Simulation summary

RhY$_2$B$_{10}$ (space group Pbam) / DFT (r2SCAN) / ⟨V$_{Bader}$⟩(Y): 14.1 Å³ / ⟨V$_{Bader}$⟩(Rh): 16.4 Å³ / ⟨V$_{Bader}$⟩(B): 8.8 Å³